DFT results

ordered WS0.75Te1.25 [Pm, monoclinic], +2% [010] uniaxial strain
functional: r2SCAN+D3(BJ)
calculated electronic band gap: 0.00 eV

Rb4CuSbBr3 [P-6m2]
functional: DFT (PBEsol)
calculated electronic band gap: 0.00 eV